{"formula": "ZrV2Ti3Ge2Si", "sg": "Amm2", "xc": "MACE-MPA-0 (machine-learned potential)", "remark": "without LO-TO splitting", "top zone-centre optical mode [1/cm]": 431}
{"formula": "MgRuO4", "sg": "I41/amd", "xc": "HSE06 hybrid DFT", "optical absorption threshold at 10 per micron [eV]": 2.579, "reflectance at 589 nm [%]": 17.05, "589 nm refractive index": 2.406, "optical extinction coefficient at a wavelength of 589 nm": 0.001, "193 nm refractive index": 2.329, "optical extinction coefficient at a wavelength of 193 nm": 1.092}
{"formula": "Bi2In2Sb2Te9", "sg": "C2/m", "xc": "DFT-LDA", "calculated E_gap [eV]": 0.0}
{"formula": "MoSe2", "sg": "P-6m2", "case": "at 1 gigapascals", "expt.": "MoSe2 (phase not stated): hole mass 0.67 m_e (monolayer, spin-resolved, lighter of two spin-split valence bands)", "xc": "r2SCAN+D3(BJ)", "hole conductivity effective mass (directional harmonic mean) [mₑ]": 0.965}
{"formula": "Hg3ZnS2Se2", "sg": "Cmm2", "case": "uniaxially strained by -1% along [100]", "xc": "Stillinger-Weber (force field)", "V/N [Å3/atom]": 25}
{"formula": "ordered Hf0.5Ti1.5Sn", "sg": "P-6m2", "xc": "r2SCAN meta-GGA", "lattice constant a [Å]": 4.825, "unit-cell parameter c [Å]": 5.701, "density [g cm⁻³]": 8.085, "mean nearest-neighbour (NN) spacing [Å]": 2.801}
{"formula": "Cs3AuGe4", "sg": "Pmmn", "case": "-0.5% uniaxial strain along [010]", "xc": "GGA-PBEsol", "strain energy [meV atom⁻¹]": 0.066, "axial stress under uniaxial loading (tensile positive) [GPa]": -0.108}
{"formula": "GeSc2Te4", "sg": "I-4m2", "xc": "optB88-vdW", "V/N [Å3/atom]": 30}